Calculated properties

* bcc Sn [Im-3m]: HSE06 N(E) within ~0.2 eV of E_F 0.512 states/eV per atom, average band velocity magnitude at E_F 16.95 10⁵ m/s
* monoclinic Sc6CN2 [C2/m]: BLYP N(E) within ~0.2 eV of E_F 0.663 states/eV per atom